Computed values

| Crystal | Case | Functional | Remark | Oxygen-17 quadrupolar coupling C_Q [MHz] | Quadrupole asymmetry parameter η |
|---|---|---|---|---|---|
| amorphous InGaZnO4 of low density (4.75 g/cm³) | O atom (bonded to 1 In and 3 Zn; 3.53 Å from the defect) at an O vacancy holding one H (charge +1; as H on metal; the missing O was bonded to 2 In, 1 Ga and 1 Zn; nearest metals Zn at 2.1 Å, Ga at 2.2 Å, In at 2.6 Å, In at 2.7 Å and Ga at 3.3 Å) | r²SCAN | such values missed their lab check; a learned potential made the glass | -1.55 | 0.27 |